DFT results

Q: What does r2SCAN+rVV10//rev-vdW-DF2 give for the reaction Ru(dmpd)2* + O* → Ru(CH3C(CH)CHC(CH2)CH3)(dmpd)* + OH* on Ru(0001) (dmpd: 2,4-dimethylpentadienyl) (remark: the same calculation in rev-vdW-DF2 missed its lab check; a lower path, on which other bonds change too, may exist; the barrier may be far too high, as the path may not begin at the reactant's lowest pose)?
A: The activation barrier from the separately adsorbed reactants is 1.64 eV.

Task: estimate the HSE06 on r2SCAN+rVV10 geometries result for Sr and Ge co-doped wurtzite AlN (12.5% and 12.5% of cation sites, respectively) (stress-free, one quasi-random Al36Sr6Ge6N48 cell) (remark: this method missed its lab check).
Answer: computed band gap (counting any defect levels) 2.57 eV

Task: estimate the HISS result for Sb incorporated on the La sublattice in hexagonal lanthanum sesquioxide [P-3m1] (net spin 1 μB at charge -1 and 0 μB at charge -2, in a metastable form at charge -2) (remark: one charge is never the lowest (negative U)).
Answer: mass-weighted displacement ΔQ between the charge states (-1/-2) 3.82 amu^½ Å and largest displacement of an atom between the charge states (-1/-2) 0.29 Å

Task: estimate the RPBE ΔSCF on r2SCAN+rVV10 geometries result for a C atom (bonded to O and Ru, and to 3 Mo of the surface; one of 2 alike) of intact adsorbed tricarbonyl(1,3-cyclohexadiene)ruthenium on Mo(110), with half a layer of O in threefold hollows (2×1) (coverage 0.89 per nm²) (remark: its lab check passed, but had no case like this; a bond of the surface opens).
Answer: core-level C 1s binding energy (from the Fermi level, calibrated to one measured line) 284.71 eV

Q: What does r2SCAN ΔSCF on r2SCAN+rVV10 geometries give for a C atom (bonded to 2 H and 2 C; C-C 1.52 Å) of intact adsorbed BuSH on clean W(110) surface (coverage 0.88 per nm²) (remark: its lab check passed, but had no case like this; at best metastable, as a reacted form is lower; the hole is probably overscreened in this small cell; a charge-transfer final state, so the main line may lie higher)?
A: The core-level C 1s binding energy (from the Fermi level, calibrated to one measured line) is 285.05 eV.

Q: What does RPBE//rev-vdW-DF2 give for SiHI2 adsorbed on Si-terminated tetragonal MoSi2(112) precovered with 5.6 I per nm² (1.24 nm² cell) (remark: the same calculation in rev-vdW-DF2 missed its lab check on clean surfaces; the surface itself rearranges; the layer rearranges into a higher form than its reference, and a lower one may exist; the search may have missed a lower arrangement of the layer)?
A: The formation energy (against HI(g), SiH4(g) and H2(g)) is 0.38 eV.

Q: What does ωB97M-V//ωB97X-D3(BJ) give for the gas-phase ion-pair formation e⁻ + Cu(acac)(C2Me2) → Cu(acac)⁻ + MeC≡CMe⁺ + e⁻ (C2Me2: 2-butyne, acac: acetylacetonato) (remark: not checked against measurements)?
A: The thermochemical threshold energy at 0 K is 10.46 eV.

Task: estimate the HSE result for an Al–Mg defect pair (Al_{In}–Mg_{In}) in bixbyite diindium trioxide [Ia-3] (charge 0, spin 1/2, on the In site with 6 O at a mean 2.18 Å and the In site with 6 O at a mean 2.19 Å, about C1 symmetry, nucleus: In with 6 O at 2.13 to 2.35 Å, 2.35 Å from the atom with the most spin) (remark: a lower, rearranged state exists).
Answer: quadrupole coupling eQVzz/h of ¹¹⁵In 197 MHz, field-gradient asymmetry η 0.85, net spin on the atom (in its Voronoi cell) -0.005 electrons, net s spin on the atom (in its PAW sphere) -0.002 electrons, net p spin on the atom (in its PAW sphere) -0.004 electrons and net d spin on the atom (in its PAW sphere) -0.001 electrons